Calculated properties

## free-standing Hf0.5Zr0.5O2 slab (parent phase: antipolar orthorhombic Pbca, orientation: (001), cation layers: 6), indexed on a 10.0 × 5.2 × 5.1 Å cell, Hf and Zr in alternate planes, bare, doped with 2 N for O and 1 O vacancy per 53 Å² cell, dopants in the second cation layer
r2SCAN+rVV10 results
remark: not checked against measurements; includes a lasting rearrangement of the host; includes a move of the O vacancy to the surface
mean bond-vector displacement upon doping in cation plane 1 from the face nearest the dopants: 0.78 Å
mean bond-vector displacement upon doping in cation plane 2 from the face nearest the dopants: 0.85 Å
mean bond-vector displacement upon doping in cation plane 3 from the face nearest the dopants: 0.37 Å
mean bond-vector displacement upon doping in cation plane 4 from the face nearest the dopants: 0.06 Å
mean bond-vector displacement upon doping in cation plane 5 from the face nearest the dopants: 0.03 Å
mean bond-vector displacement upon doping in cation plane 6 from the face nearest the dopants: 0.02 Å

## amorphous In-Zn oxide (In:Zn = 1:3), Zn atom (bonded to 4 O; 3.39 Å from the defect) at an O vacancy holding one H (charge -1; as H on metal; the missing O was bonded to 2 In and 1 Zn; nearest metals Zn at 1.9 Å, In at 2.1 Å, In at 2.2 Å, Zn at 2.6 Å and Zn at 2.9 Å)
LAK on r2SCAN geometries results
remark: such values missed their lab check; a learned potential made the glass; it may ionize in a larger cell; metals trap two of the electrons, and in HSE06 such forms are almost never as stable as charge +1
⁶⁷Zn quadrupole coupling constant (C_Q): 11.0 MHz

## GaAl3P4 (space group P-43m, no. 215), interstitial nitrogen, alloy with ordered site occupancies
HSE results
remark: a lower state may be missing; this method missed its lab check on levels
E_ZPL (hole capture, initial charge -1): 1.49 eV
relaxation energy for hole capture in charge state -1: 0.58 eV
mean energy of the phonons coupled to hole capture by a centre of charge -1: 54 meV
lower bound on the Huang–Rhys factor S for hole capture in charge state -1: 10.7
classical activation barrier to radiationless hole capture at a centre of charge -1: 0.36 eV
luminescence band maximum for radiative capture of a hole by the defect with charge -1: 0.91 eV

## the reaction ScCp2Cl* → Sc(cyclo[CCHCHCHCH])CpCl* + H* on Al/Sc-terminated Al3Sc(111) precovered with 3.4 CH3CH(CH2)CH3 per nm², 2.03 nm² cell
RPBE//rev-vdW-DF2 results
remark: the reactant is unbound in this method, so this means little
activation energy (Ea) relative to the adsorbed reactant state: 2.58 eV

## amorphous In-Ga-Zn-O (In:Ga:Zn = 3:2:1), O atom (bonded to 2 Ga and 1 Zn at 1.86 to 1.90 Å), melt-quench model no. 8, without defects
HSE06 on r2SCAN geometries results
remark: such values missed their lab check; a learned potential made the glass
¹⁷O quadrupole coupling C_Q (eQV_zz/h): 6.54 MHz

## dissociation of adsorbed PF3 into PF2* and F* on Al-terminated NiAl(100)
harmonic transition-state theory on RPBE//rev-vdW-DF2 results
remark: an adsorbate has partly split; further bonds break past the saddle
log10 of the reverse rate constant in s⁻¹ at 300 °C, per site at unit coverages: -2.9

## w-AlN, chromium atom occupying an aluminum lattice site, charge +2, spin 1/2, about Cs symmetry, nucleus: Cr with 4 N at 1.79 to 1.81 Å, part of the defect and with the most spin
HSE results
remark: not checked against measurements
⁵³Cr quadrupole coupling constant: -31.4 MHz
electric field gradient asymmetry parameter: 0.17

## wurtzite Zn0.67Mg0.33O with Ge on 4.17% of the cation sites and compensating vacancies on 4.17% of the cation sites, stress-free, one quasi-random Zn28Mg16Ge2O48 cell
r²SCAN results
remark: not checked against measurements
piezoelectrically stiffened longitudinal sound velocity along the c axis: 6.33 km/s

## gaseous NiCp(allyl), name: (allyl)(cyclopentadienyl)nickel
binary-encounter-Bethe (BEB) theory on G0W0 levels//ωB97X-D3(BJ) results
remark: not checked against measurements
total electron ionization cross section at 8 eV: 0.122 Å²
total electron ionization cross section at 10 eV: 0.920 Å²
total electron ionization cross section at 12 eV: 2.07 Å²
total electron ionization cross section at 15 eV: 4.49 Å²
total electron ionization cross section at 20 eV: 9.29 Å²
total electron ionization cross section at 30 eV: 16.5 Å²

## pristine Ta(110), ordered monolayer of the carboxylic acid C19H38O2 (R-COOH → RCOO* + ½ H2, R = octadecyl), 3.72 molecules per square nanometre, with 2 in the computational cell
rev-vdW-DF2 results
remark: not checked against measurements; a carboxylate has bent over, and binds through its carbon too
ΔE_rxn per molecule (vs uncoated surface + gas, negative if favourable): -4.99 eV
energy change per unit area on reaction of the gas with the uncoated surface (negative if energy is released): -18.6 eV/nm²

## RuO4(ads) on CO-precovered Ru(0001) with a CO areal density of 5.9 × 10^14 cm⁻², 1.02 nm² surface supercell
RPBE//rev-vdW-DF2 results
remark: the same calculation in rev-vdW-DF2 missed its lab check on clean surfaces; an adsorbed state may be short-lived; it may split as it lands; a ligand has nearly left the adsorbed molecule
coverage-induced change in adsorption energy from the clean surface (positive if weaker): 1.51 eV

## Ir in place of one Si atom 2.3 Å below the Mo/Si-terminated tetragonal MoSi2(110) surface
rev-vdW-DF2 results
z(Ir) − z(top atoms of clean surface): -2.15 Å
off-centre displacement of the iridium atom: 0.21 Å
shortest d(Ir–Si): 2.52 Å
shortest d(Ir–Mo): 2.54 Å
atoms-in-molecules (AIM) charge of iridium: -1.01 e
maximal displacement magnitude among host atoms: 0.11 Å

## the aqueous cleavage of the Si-C bond of SiF3-CH2OH (a cluster model of a low-k film, as made or after a plasma) by water, 3 further explicit waters, in pure water, an alternative to the lowest path found, associative path
PBE0-D3(BJ)/SMD//B3LYP-D4 results
remark: this method missed its lab check
activation free energy at 25 °C (largest rise from the reactants or any earlier minimum): 127.9 kJ mol⁻¹

## gas-phase abstraction Rh(EtCp)(CO)2 + F → Rh(cyclo[C(CHCH3)CHCHCHCH])(CO)2 + HF
collision theory for hard spheres 5 Å across results
remark: not checked against measurements; no saddle was found, and the real rate may be far lower
log10 of an upper limit on the rate constant (cm³ molecule⁻¹ s⁻¹) at 100 °C in the high-pressure limit: -9.3
log10 of an upper limit on the rate constant (cm³ molecule⁻¹ s⁻¹) at 200 °C in the high-pressure limit: -9.2
log10 of an upper limit on the rate constant (cm³ molecule⁻¹ s⁻¹) at 300 °C in the high-pressure limit: -9.2
log10 of an upper limit on the rate constant (cm³ molecule⁻¹ s⁻¹) at 400 °C in the high-pressure limit: -9.2

## (101) surface of α-cristobalite SiO2 with 4.9 Q³ silanols per nm², reaction O-SnCl3* + H2O → O-SnCl2(OH)* + HCl (co-reactant's ligand exchange; following O-H* + SnCl4 → O-SnCl3* + HCl; the grafted Sn is bonded to one O of the surface), 1.63 nm² surface cell
r2SCAN+rVV10 results
remark: so low a frequency is only rough
TS imaginary frequency (lower bound): 46 cm-1

## amorphous In-Ga-Zn-O (In:Ga:Zn = 3:1:1), O atom (of a hydroxyl; neighbours In at 2.27 Å (which has 5 O), In at 2.28 Å (5 O), In at 2.29 Å (6 O); H at 0.967 Å; 0.97 Å from the defect) at interstitial H (charge +1; as a hydroxyl; nearest metals In at 2.5 Å, Ga at 2.6 Å, In at 2.7 Å, In at 2.7 Å and In at 2.7 Å), broadened by 1 eV, energy scale aligned to the experimental peak of ZnO
r2SCAN with a full core hole results
remark: not checked against measurements; a learned potential made the glass
σ_peak (O K-edge absorption, 1st of 3 peaks): 1.37 Mb
O K-edge absorption cross section at the 2nd of 3 peaks: 0.91 Mb
O K-edge XAS peak height (absolute cross section, 3rd of 3 peaks): 0.66 Mb

## amorphous In-Ga oxide (In:Ga = 1:2), O atom (bonded to 1 In and 2 Ga; 2.75 Å from the defect) at an O vacancy holding one H (charge +1; as H on metal; the missing O was bonded to 3 Ga; nearest metals Ga at 1.9 Å, Ga at 2.3 Å, Ga at 2.7 Å, Ga at 2.9 Å and Ga at 2.9 Å)
LAK on r2SCAN geometries results
remark: such values missed their lab check; a learned potential made the glass
¹⁷O quadrupole coupling C_Q (eQV_zz/h): 4.99 MHz

## monoclinic ZrO2 (space group P21/c), Sn on Zr's site, charge -1, spin 1/2, about C1 symmetry, nucleus: O with 3 Zr at 2.13 to 2.21 Å and 1 Sn at 2.32 Å, 2.32 Å from the atom with the most spin
HSE results
remark: this charge is never the stable one
isotropic ¹⁷O hyperfine constant A_iso: -101 MHz
anisotropic ¹⁷O hyperfine coupling constant b (A∥ = a + 2b): -11.1 MHz
¹⁷O quadrupole coupling constant: -1.03 MHz
electric field gradient asymmetry parameter: 0.49
∫(ρ↑ − ρ↓) dV over the atom's Voronoi cell: 0.090 electrons
local s-channel spin population (PAW-sphere projection): 0.011 electrons

## 1L-PtSe2 on polar 1L-CuGaP2Se6, √3×√3 PtSe2 on the Cu side of the 1×1 polar layer, rotated 30°, polar layer strained to match and polarized toward the interface
optB86b-vdW results
remark: not checked against measurements; sensitive to the choice of valence shells
interlayer binding energy Eb: 23.31 meV Å⁻²
vertical separation between the closest atomic planes of neighboring layers: 2.690 Å

## gas-phase protolysis Sc(MeCp)3 + CH3OH → Sc(CH3O)(MeCp)2 + MeCpH, MeCpH: 1-methylcyclopentadiene
PW6B95-D3(BJ)//ωB97X-D3(BJ) results
remark: the same calculation in ωB97M-V missed its lab check on activation energies
enthalpy of the singlet transition state relative to the separated reactants at 298 K: -19.5 kJ mol⁻¹

## monoclinic ZrO2 (P21/c) alloyed with Al and W at 6.25% and 3.12% of the metal sites, respectively, stress-free, Zr29Al2WO64 SQS supercell, one configuration
r2SCAN+rVV10 results
remark: not checked against measurements
energy relative to the polar o-phase (Pca2_1): -27.8 meV per formula unit

## amorphous Ga-Zn oxide (Ga:Zn = 2:1), Zn atom (bonded to 4 O and 1 H; to 4 O without the defect; 2.11 Å from the defect) at interstitial H (charge -1; as H on metal; nearest metals Ga at 1.6 Å, Zn at 2.1 Å, Ga at 2.3 Å, Ga at 2.9 Å and Ga at 3.1 Å)
LAK on r2SCAN geometries results
remark: such values missed their lab check; a learned potential made the glass; usually not the lowest form at this charge; includes a lasting rearrangement of the glass
⁶⁷Zn quadrupole coupling constant (C_Q): -23.8 MHz

## a-SiO2 between two TiN(001) contacts (1.7 extra O/nm²), Si atom (bonded to 2 O at 1.63 to 1.71 Å, 1 N at 1.76 Å and 1 Si at 2.56 Å; 1.4 Å from the defect's centre; 2.0 Å into the amorphous SiO2 from the electrode's outer plane) at an O vacancy (2.0 Å into the amorphous SiO2 from the electrode's outer plane) in a stack
PBEsol ΔSCF on r2SCAN geometries results
remark: atoms' shifts narrowly missed their lab check; one small model of the interface; the frozen core made Si's shifts 12% too large in test molecules
EB(Si 2p, with defect) − EB(Si 2p, same atom without defect): -0.68 eV
Si 2p initial-state shift referenced to the same atom without the defect: -0.23 eV
screening part of the defect-induced Si 2p core-level shift (same atom, with vs. without the defect): -0.45 eV

## reaction Ir(EtCp)(cod)* → Ir(EtCp)* + cod* on Ir(111) precovered with 3.7 NH per nm², 1.61 nm² cell, cod: 1,5-cyclooctadiene
harmonic transition-state theory on RPBE//rev-vdW-DF2 results
remark: the layer has a lower arrangement that the search missed; the search may have missed a lower arrangement of the layer; only an estimate, as no saddle converged; may be too fast, as any rise to the separated fragments isn't counted; DFT didn't follow the whole path
log10 of the unblocked reaction probability per gas-surface encounter at 300 °C (no blocking by the layer): -35.6

## cristobalite-like GeSe2 (space group I-42d, no. 122), iridium atom occupying a germanium lattice site, Δμi = 0 for all elements, relative to the elemental phases
rev-vdW-DF2 with HSE06 band edges results
remark: not checked against measurements
formation energy with the Fermi level at midgap: 1.59 eV
equilibrium charge state for a mid-gap Fermi level: -1 e

## MgO (space group Fm-3m, no. 225), PKA on the O sublattice, individual trajectory, 184-atom cell, T = 0 K, struck atom bound to 6 Mg atoms and given 42.8 eV of kinetic energy, directed about 3° from [211] and 33° from the direction of a bonding partner, Mg atom 1.8 Å forward along the recoil axis at a lateral offset of 1.1 Å
HSE06 on r2SCAN geometries results
remark: not checked against measurements
highest potential energy of any trajectory frame, referenced to the ideal crystal: 32.30 eV

## gaseous GeF2(OH)2, name: difluorodihydroxygermane
binary-encounter-Bethe (BEB) theory on G0W0 levels//ωB97X-D3(BJ) results
remark: not checked against measurements
total electron ionization cross section at 200 eV: 7.63 Å²
total electron ionization cross section at 500 eV: 4.89 Å²
total electron ionization cross section at 1000 eV: 3.08 Å²

## reaction Ni(tmeda)* → Ni* + tmeda* on Si-terminated NiSi2(111) precovered with 15.6 Ni per nm², 1.15 nm² cell, tmeda: tetramethylethylenediamine
harmonic transition-state theory on optB88-vdW//rev-vdW-DF2 results
remark: the same calculation in rev-vdW-DF2 missed its lab check on clean surfaces' barriers; the barrier may be too high, as the path starts above the reactants' lowest state; the saddle has no imaginary mode on a rigid slab; the program warned about an electronic state
decadic logarithm of the forward rate coefficient in s⁻¹ at 200 °C: 4.5
decadic logarithm of the forward rate coefficient in s⁻¹ at 300 °C: 5.7
decadic logarithm of the forward rate coefficient in s⁻¹ at 400 °C: 6.6
log10 of the reverse rate constant in s⁻¹ at 300 °C, per site at unit coverages: 6.2

## P(CH3)3 adsorbed on the Al/Cu-terminated (101) surface of θ-CuAl2
r2SCAN+rVV10//rev-vdW-DF2 results
remark: the same calculation in rev-vdW-DF2 missed its lab check on binding energies
harmonic-oscillator adsorption free energy at 10 Pa, 200 °C: -0.21 eV
harmonic-oscillator adsorption free energy at 10 Pa, 300 °C: 0.04 eV
harmonic-oscillator adsorption free energy at 10 Pa, 400 °C: 0.28 eV

## bare amorphous HfO2, surface Hf atom (bonded to 5 O, and to O of the adsorbate; 1.9 Å below the adsorbate-free surface's top heavy atom) beside reacted H2O (split into OH (on Hf) and H (on O)), coverage 0.84 per nm²
r2SCAN ΔSCF on r2SCAN+rVV10 geometries results
remark: its lab check passed, but had no case like this; one small patch, and a learned potential made the glass; its calibration, in a metal, may not carry over; other products may be lower; less sure for a transition metal in a compound
Hf 4f7/2 binding energy (referenced to the vacuum level of the adsorbate-free surface, calibrated to one measured line): 21.67 eV

## hexagonal GaN, aluminum atom occupying a gallium lattice site next to a fluorine atom occupying a nitrogen lattice site, charge +1, spin 1/2, about Cs symmetry, nucleus: Al with 1 F at 1.81 Å and 3 N at 1.85 to 1.86 Å, part of the defect, 3.56 Å from the atom with the most spin
HSE results
remark: this charge is never the stable one
e²qQ/h of ²⁷Al: 18.1 MHz
electric field gradient asymmetry parameter: 0.10
∫(ρ↑ − ρ↓) dV over the atom's Voronoi cell: 0.005 electrons
l = 1 component of the spin population in the atom's PAW sphere: 0.002 electrons

## N-decorated O vacancy near the interface of amorphous HfO2 on amorphous Al2O3, 0.1 Å from interface 1 on the amorphous Al2O3 side
HISS results
remark: one site in one model; a metastable level in HSE06; the same calculation in HSE06 missed its lab check
(+1/0) charge transition level above the a-HfO2 VBM: 3.13 eV